Calculated properties

crystal, space group, theory, max. thickness-shear k² [%], largest effective transverse piezoelectric coefficient of a clamped film [C/m2], maximum energy harvesting figure of merit [GPa]
Fe1 Mg1 O6 Te1, "P312, trigonal", r2SCAN+U and HSE06, 2.2, 0.68, 3.5
O6 Pb4 Ti1, "Cc, monoclinic", r2SCAN meta-GGA, 7.3, 0.63, 1.6
Al1 Co2 Nb2 Sb1, "I-42d, tetragonal", r2SCAN meta-GGA, 3.5, 1.17, 4.4
Al1 In2 P3, "I-4m2, tetragonal", r2SCAN meta-GGA, 0.0, 0.03, 0
Ag1 Cr2 O8 Y1, "I-4, tetragonal", r2SCAN meta-GGA, 0.1, 0.16, 0.25
Co1 Cr4 Mg1 O8, "F-43m, cubic", r2SCAN+U and HSE06, 0.2, 0.14, 0.24
Co2 Mg3 O7, "Cmc21, orthorhombic", r2SCAN+U and HSE06, 0.6, 0.50, 1.8
Be1 Ge1 Sb2, "I-42d, tetragonal", r2SCAN+rVV10 and r2SCAN, 0.0, 0.06, 0
Cd2 Mg1 O3, "Cmc21, orthorhombic", r2SCAN meta-GGA, 36.9, 2.01, 36.1
In7 S10, "R32, rhombohedral", r2SCAN+rVV10 and r2SCAN, 4.7, 0.29, 0.97
Cu1 In1 Mg1 Te3, "Cm, monoclinic", r2SCAN+rVV10 and r2SCAN, 0.2, 0.09, 0.1
Eu3 Ga1 O6, "Cmc21, orthorhombic", r2SCAN and HSE06, 0.5, 0.27, 0.65
Hf1 O9 V3, "Cc, monoclinic", r2SCAN+U and HSE06, 0.5, 0.23, 0.45
Tm(HCO2)3, "R3m, rhombohedral", r2SCAN meta-GGA, 3.1, 0.40, 2.4
ordered CdTe0.2Se0.8, "P3m1, trigonal", r2SCAN+rVV10 and r2SCAN, 2.6, 0.30, 0.97
F6 Ga1 In1 Mn1, "P312, trigonal", r2SCAN+U and HSE06, 9.0, 0.54, 3.3
N3 V1 Zn2, "Cmc21, orthorhombic", r2SCAN meta-GGA, 1.5, 0.68, 3.0
ordered CuAlTe0.5Se1.5, "C2, monoclinic", r2SCAN meta-GGA, 0.0, 0.05, 0
La1 O12 Sc4 Y3, "Pm, monoclinic", r2SCAN meta-GGA, 0.4, 0.29, 0.3
Cd2 Mg1 S3, "Cmc21, orthorhombic", r2SCAN meta-GGA, 6.0, 0.47, 2.9
ordered CuGa0.5Al0.5Se2, "I-42m, tetragonal", r2SCAN meta-GGA, 0.0, 0.03, 0.01
ZrV3O9, Cc, r2SCAN+U and HSE06, 0.6, 0.25, 0.48
HfFeIrAl, F-43m, r2SCAN meta-GGA, 0.3, 0.41, 0.45
NaYNiWO6, P21, r2SCAN+U and HSE06, 2.8, 0.42, 1.2
Cd1 Ga1 Sb1 Se1, "R3m, rhombohedral", r2SCAN+rVV10 and r2SCAN, 0.0, 0.02, 0
As1 P1 Si1 Zn1, "Cc, monoclinic", r2SCAN meta-GGA, 0.1, 0.13, 0.2
monoclinic Cu2GeS3, Cc, r2SCAN meta-GGA, 0.2, 0.09, 0.1
Al1 Fe1 In2 O6, "R3, rhombohedral", r2SCAN+U and HSE06, 4.0, 0.32, 0.83
MgCdSi2P4, I-4, r2SCAN meta-GGA, 0.5, 0.16, 0.3
BaFe2F8, C2, r2SCAN+U and HSE06, 8.1, 0.54, 3.9
half-Heusler LuNiBi, "F-43m, cubic", r2SCAN meta-GGA, 0.6, 0.29, 0.4
chalcopyrite GaAs0.5P0.5, "I-42d, tetragonal", r2SCAN meta-GGA, 0.5, 0.19, 0.3